DFT results

Crystal; Functional; Remark; Area-specific resistance [fΩ m²]; 1 − T̄ (T̄ = mean electron transmission probability) [%]; Areal Landauer conductance [×10¹⁵ S/m²]
Σ59 (3 3 10)[1-10] symmetric tilt grain boundary in bcc Ta; PBEsol + Landauer transport; "the same calculation in r2SCAN missed its lab check; may include another fault beside the boundary; may depend on the cell's size"; 0.938; 62.7; 0.6687
Σ5 (001) twist grain boundary in CsCl-type RuAl; LAK + Landauer transport; "the same calculation in r2SCAN missed its lab check on pure metals' clean boundaries; a lower structure may exist"; 3.01; 79.1; 0.2627
the Σ75 (7-51)[11-2] symmetric tilt grain boundary in CsCl-type RhAl; PBEsol + Landauer transport; the same calculation in r2SCAN missed its lab check on pure metals' clean boundaries; 2.80; 54.7; 0.1956
antiphase boundary on (0 0 1) with displacement vector 1/2[1 0 0] in fluorite PtAl2; PBEsol + SOC + Landauer transport; the same calculation in r2SCAN missed its lab check on pure metals' clean boundaries; 0.511; 30.6; 0.5990